Simulation summary

Formula; Space group; Theory; Result; lab value
BiMg₂N; R3̄m; r2SCAN+rVV10; "theoretical density 6.48 g cm⁻³; energy above the convex hull of competing phases 23 meV per atom; cohesive energy of the solid 3.40 eV atom⁻¹; density of states at the Fermi level 0.10 per eV per atom"; -
Cs₂P₂Si; Ibam; LAK; "theoretical density 3.51 g cm⁻³; energy above the convex hull of competing phases -117 meV per atom"; -
Fe₃IrSi₄; R3; r²SCAN; "theoretical density 8.38 g cm⁻³; energy above the convex hull of competing phases 35 meV per atom; cohesive energy of the solid 5.34 eV atom⁻¹; density of states at the Fermi level 0.46 per eV per atom"; -
Ni₃Sb; Pmmn; r²SCAN; "theoretical density 9.87 g cm⁻³; cohesive energy of the solid 4.23 eV atom⁻¹; density of states at the Fermi level 0.697 per eV per atom"; -
Hf4CO; P21/c; r²SCAN; "theoretical density 13.07 g cm⁻³; energy above the convex hull of competing phases 62 meV per atom; cohesive energy of the solid 7.28 eV atom⁻¹; density of states at the Fermi level 0.31 per eV per atom"; -
Li2CaI4; C2/m; r2SCAN+rVV10; "theoretical density 3.73 g cm⁻³; energy above the convex hull of competing phases 23 meV per atom; cohesive energy of the solid 3.15 eV atom⁻¹"; -
NaCo4As12; Im-3; r²SCAN; "theoretical density 6.81 g cm⁻³; energy above the convex hull of competing phases 15 meV per atom; cohesive energy of the solid 3.48 eV atom⁻¹; density of states at the Fermi level 0.32 per eV per atom"; -
ScRh3B2; P6/mmm; r²SCAN; "theoretical density 8.28 g cm⁻³; energy above the convex hull of competing phases 23 meV per atom; cohesive energy of the solid 6.16 eV atom⁻¹; density of states at the Fermi level 0.36 per eV per atom"; -
Nb2Be17; R-3m; r²SCAN; "theoretical density 3.35 g cm⁻³; energy above the convex hull of competing phases -34 meV per atom; cohesive energy of the solid 4.29 eV atom⁻¹; density of states at the Fermi level 0.20 per eV per atom"; density = 3.2 g/cm³
Be₂GeP₄Sn; I4̄; r²SCAN; "theoretical density 3.70 g cm⁻³; energy above the convex hull of competing phases 15 meV per atom; cohesive energy of the solid 3.84 eV atom⁻¹"; -
GeO₆V₂; P1̄; r2SCAN+U; "theoretical density 4.83 g cm⁻³; energy above the convex hull of competing phases 61 meV per atom"; -
6H-BaFeO₃; P6₃/mmc; r2SCAN+U; "theoretical density 6.24 g cm⁻³; energy above the convex hull of competing phases 21 meV per atom; density of states at the Fermi level 0.21 per eV per atom"; BaFeO3 (perovskite type): density = 6.303 g/cm³ (X-ray cell volume)
NaGaO2; Pna21; r²SCAN; "theoretical density 3.95 g cm⁻³; energy above the convex hull of competing phases -118 meV per atom; cohesive energy of the solid 4.46 eV atom⁻¹"; density = 3.91 g/cm³ (β-NaFeO2 type)
NbFeB; Cmcm; r²SCAN; "theoretical density 7.63 g cm⁻³; energy above the convex hull of competing phases 53 meV per atom; cohesive energy of the solid 6.26 eV atom⁻¹; density of states at the Fermi level 0.29 per eV per atom"; -
C5A3 (Al₆Ca₅O₁₄); -; r²SCAN; "theoretical density 3.06 g cm⁻³; energy above the convex hull of competing phases 0 meV per atom; cohesive energy of the solid 6.18 eV atom⁻¹"; density = 3067 kg/m³ (X-ray density)
Ru3Al2Si4; Cmcm; r²SCAN; "theoretical density 6.19 g cm⁻³; energy above the convex hull of competing phases 46 meV per atom; cohesive energy of the solid 5.56 eV atom⁻¹; density of states at the Fermi level 0.18 per eV per atom"; -
N₆Pr₃Ta₂; I4/mmm; r²SCAN; "theoretical density 8.79 g cm⁻³; energy above the convex hull of competing phases -94 meV per atom; density of states at the Fermi level 0.14 per eV per atom"; -
Er₂IrOs₃; P6₃/mmc; r²SCAN; "theoretical density 17.31 g cm⁻³; energy above the convex hull of competing phases -14 meV per atom; density of states at the Fermi level 0.80 per eV per atom"; -
Ag₂Cl₃K; P3̄m1; r2SCAN+rVV10; "theoretical density 4.29 g cm⁻³; energy above the convex hull of competing phases 24 meV per atom; cohesive energy of the solid 3.05 eV atom⁻¹"; -
LaPtP; P63/mmc; r²SCAN; "theoretical density 9.52 g cm⁻³; energy above the convex hull of competing phases -90 meV per atom; cohesive energy of the solid 5.88 eV atom⁻¹; density of states at the Fermi level 0.28 per eV per atom"; -
AlK₂NaO₃; P1̄; r²SCAN; "theoretical density 2.73 g cm⁻³; cohesive energy of the solid 4.32 eV atom⁻¹"; -
Ni2TiO4; Fd-3m; r²SCAN; "theoretical density 5.29 g cm⁻³; energy above the convex hull of competing phases 0 meV per atom; cohesive energy of the solid 5.72 eV atom⁻¹"; -
CaAl2Ge2; P-3m1; r²SCAN; "theoretical density 3.69 g cm⁻³; cohesive energy of the solid 3.89 eV atom⁻¹; density of states at the Fermi level 0.054 per eV per atom"; -
Mn5Si3-type Si₃Zr₅; -; r²SCAN; "theoretical density 5.82 g cm⁻³; energy above the convex hull of competing phases 22 meV per atom; cohesive energy of the solid 6.17 eV atom⁻¹; density of states at the Fermi level 0.37 per eV per atom"; density = 5.99 g/cm³
perovskite EuH₃Pd; -; r²SCAN; "theoretical density 7.98 g cm⁻³; energy above the convex hull of competing phases -33 meV per atom; cohesive energy of the solid 3.25 eV atom⁻¹; density of states at the Fermi level 0.26 per eV per atom"; -
AlGeNi₆; Fm3̄m; r²SCAN; "theoretical density 8.53 g cm⁻³; energy above the convex hull of competing phases 9 meV per atom; cohesive energy of the solid 4.75 eV atom⁻¹; density of states at the Fermi level 0.65 per eV per atom"; -
HoMn₆Sn₆; P6/mmm; r²SCAN; "theoretical density 8.02 g cm⁻³; energy above the convex hull of competing phases 2 meV per atom; density of states at the Fermi level 0.52 per eV per atom"; -
C₁₈F₁₀S₂; P1̄; r2SCAN+D4; "theoretical density 2.15 g cm⁻³; energy above the convex hull of competing phases 279 meV per atom"; -
pilsenite (Bi₄Te₃); -; rev-vdW-DF2; "theoretical density 8.31 g cm⁻³; energy above the convex hull of competing phases -10 meV per atom; density of states at the Fermi level 0.02 per eV per atom"; density = 8.45 g/cm³ (pilsenite)
GdScSi; I4/mmm; r²SCAN; "theoretical density 5.49 g cm⁻³; energy above the convex hull of competing phases -37 meV per atom; cohesive energy of the solid 4.97 eV atom⁻¹; density of states at the Fermi level 0.45 per eV per atom"; -
CaFeLiN₂; P2₁/c; r²SCAN; "theoretical density 3.79 g cm⁻³; cohesive energy of the solid 4.33 eV atom⁻¹"; -
chalcopyrite As₂CdSn; -; r²SCAN; "theoretical density 5.57 g cm⁻³; cohesive energy of the solid 2.72 eV atom⁻¹; density of states at the Fermi level 0.001 per eV per atom"; density = 5.72 g/cm³ (chalcopyrite)